DFT (r2SCAN) run on non-crystalline InGaZnO₄, In atom (with a share of the trapped electrons; neighbours O at 2.10, 2.10, 2.20, 2.29 and 2.42 Å; nearest metal Ga at 3.16 Å; 2.12 Å from the defect) at an O vacancy (charge 0; the missing O was bonded to 1 In, 1 Ga and 1 Zn; nearest metals Ga at 1.8 Å, In at 2.1 Å, Zn at 2.4 Å, Ga at 2.8 Å and Ga at 3.2 Å) (remark: not checked against measurements; a learned potential made the glass; it may ionize in a larger cell; with the core hole its sign may differ) finished: initial-state In 1s binding energy relative to the average for indium in the defect-free film = 0.11 eV, In 1s BE shift (initial state only, same atom, defective minus pristine) = 0.32 eV